DFT-r2SCAN predicts that an O atom (bonded to 1 In, 1 Ga and 1 Zn; to 1 In, 1 Ga and 2 Zn without the defect; 3.13 Å from the defect) at interstitial H (charge -1; as a hydroxyl; nearest metals Zn at 2.5 Å, Ga at 2.6 Å, Zn at 2.6 Å, Ga at 2.8 Å and In at 2.8 Å) in InGaZnO₄ quenched into the amorphous state at 270 K ps⁻¹ (remark: not checked against measurements; a learned potential made the glass; it may ionize in a larger cell; metals trap two of the electrons, and in HSE06 such forms are almost never as stable as charge +1; without the cell's charged background, about 0.2 eV higher per unit of positive charge; with the core hole its sign may differ) has an initial-state O 1s core-level binding energy shift relative to the O average in the defect-free film of -0.24 eV and a defect-induced initial-state shift in the O 1s binding energy of the same atom of -0.18 eV.